DFT results

With DFT (PBEsol), we obtain for tetragonal FeMnPd$_6$ (No. 123) (-1.5% equibiaxial strain in (001)) a lattice parameter along the a axis of 5.345 Å, a cell parameter along the c axis of 3.910 Å, a ρ of 11.14 g cm⁻³, a ⟨d$_{NN}$⟩ of 2.663 Å, a minimum first-shell distance around Mn of 2.672 Å and a distance from manganese to the furthest atom in its first coordination sphere of 2.728 Å.